Simulation summary

Cu5AlSi (space group Cmcm) by r2SCAN meta-GGA => absorptive part of the interband relative permittivity at 0.5 eV 54, absorptive part of the interband relative permittivity at 0.75 eV 54, absorptive part of the interband relative permittivity at 1 eV 41, absorptive part of the interband relative permittivity at 1.25 eV 35, absorptive part of the interband relative permittivity at 1.5 eV 33, absorptive part of the interband relative permittivity at 2 eV 19
Ti2TaMo2 (space group R-3m) by r2SCAN meta-GGA => absorptive part of the interband relative permittivity at 0.5 eV 123, absorptive part of the interband relative permittivity at 0.75 eV 68, absorptive part of the interband relative permittivity at 1 eV 42, absorptive part of the interband relative permittivity at 1.25 eV 34, absorptive part of the interband relative permittivity at 1.5 eV 31, absorptive part of the interband relative permittivity at 2 eV 22
titanium niobium sulfide TiNb2S6 (space group C2/m) by r2SCAN+rVV10 => absorptive part of the interband relative permittivity at 3 eV 3.3, absorptive part of the interband relative permittivity at 5 eV 10
Ba-Rh-Ag compound Ba2RhAg (space group R3m) by r2SCAN+rVV10 => absorptive part of the interband relative permittivity at 0.5 eV 53, absorptive part of the interband relative permittivity at 0.75 eV 34, absorptive part of the interband relative permittivity at 1 eV 19, absorptive part of the interband relative permittivity at 1.25 eV 12, absorptive part of the interband relative permittivity at 1.5 eV 11, absorptive part of the interband relative permittivity at 2 eV 13
Y3AsS2 (space group Immm) by r2SCAN meta-GGA => absorptive part of the interband relative permittivity at 3 eV 3.1, absorptive part of the interband relative permittivity at 5 eV 6.5
silver selenide Ag2Se (space group Cmcm) by r2SCAN meta-GGA => absorptive part of the interband relative permittivity at 0.5 eV 1.1, absorptive part of the interband relative permittivity at 0.75 eV 3.7, absorptive part of the interband relative permittivity at 1 eV 7.4, absorptive part of the interband relative permittivity at 1.25 eV 8.8, absorptive part of the interband relative permittivity at 1.5 eV 8.3, absorptive part of the interband relative permittivity at 2 eV 9.7
L21 LaCu2In by r2SCAN meta-GGA => absorptive part of the interband relative permittivity at 0.5 eV 44, absorptive part of the interband relative permittivity at 0.75 eV 33, absorptive part of the interband relative permittivity at 1 eV 25, absorptive part of the interband relative permittivity at 1.25 eV 34, absorptive part of the interband relative permittivity at 1.5 eV 37, absorptive part of the interband relative permittivity at 2 eV 19
ThNi2Sn2 (space group P4/nmm) by r2SCAN meta-GGA => absorptive part of the interband relative permittivity at 0.5 eV 47, absorptive part of the interband relative permittivity at 0.75 eV 30, absorptive part of the interband relative permittivity at 1 eV 22, absorptive part of the interband relative permittivity at 1.25 eV 20, absorptive part of the interband relative permittivity at 1.5 eV 20, absorptive part of the interband relative permittivity at 2 eV 15
Ho-Hg compound HoHg2 (space group P6/mmm) by r2SCAN meta-GGA => absorptive part of the interband relative permittivity at 3 eV 12, absorptive part of the interband relative permittivity at 5 eV 8.0
potassium zirconium tin telluride K2ZrSnTe4 (space group P2/m) by r2SCAN+rVV10 => absorptive part of the interband relative permittivity at 3 eV 3.9, absorptive part of the interband relative permittivity at 5 eV 9.8
V3W2Mo3 (space group Immm) by r2SCAN meta-GGA => absorptive part of the interband relative permittivity at 3 eV 21, absorptive part of the interband relative permittivity at 5 eV 17
Zr-Zn-Al compound Zr2Zn3Al (space group Pmm2) by r2SCAN meta-GGA => absorptive part of the interband relative permittivity at 3 eV 11, absorptive part of the interband relative permittivity at 5 eV 11
scandium hafnium gold nitride ScHf2AuN (space group P4/mmm) by r2SCAN meta-GGA => absorptive part of the interband relative permittivity at 0.5 eV 12, absorptive part of the interband relative permittivity at 0.75 eV 7.9, absorptive part of the interband relative permittivity at 1 eV 12, absorptive part of the interband relative permittivity at 1.25 eV 19, absorptive part of the interband relative permittivity at 1.5 eV 19, absorptive part of the interband relative permittivity at 2 eV 17
Au-Zn-In compound AuZn11In (space group C2/m) by r2SCAN meta-GGA => absorptive part of the interband relative permittivity at 0.5 eV 164, absorptive part of the interband relative permittivity at 0.75 eV 120, absorptive part of the interband relative permittivity at 1 eV 89, absorptive part of the interband relative permittivity at 1.25 eV 60, absorptive part of the interband relative permittivity at 1.5 eV 47, absorptive part of the interband relative permittivity at 2 eV 26
Pt-Au-Zn compound PtAuZn2 (space group Cmmm) by r2SCAN meta-GGA => absorptive part of the interband relative permittivity at 3 eV 11, absorptive part of the interband relative permittivity at 5 eV 7.0
Rh8GeSb2 (space group Immm) by r2SCAN meta-GGA => absorptive part of the interband relative permittivity at 3 eV 16, absorptive part of the interband relative permittivity at 5 eV 7.0